Computed values

When V2S3Se in P3m1, trigonal is calculated with LDA, the density of states within about 0.2 eV of the Fermi level is 0.886 states/eV per atom, the spin polarisation near the Fermi level is -13.61 % and the largest spin moment on one atom is 0.443 μB.

When MgHf2Ni4Al in P-3m1, trigonal (biaxially strained by -0.5% in the (10-10) plane) is calculated with mBEEF, the computed band gap is 0.00 eV.

We ran r²SCAN on Li2MgI4 in P2/m, monoclinic and found that its volume is 30.6 Å³/atom.

We ran PET-OMat-S (machine-learned potential) on Y2S2Te in P-3m1, trigonal and found that its bulk modulus is 59 GPa.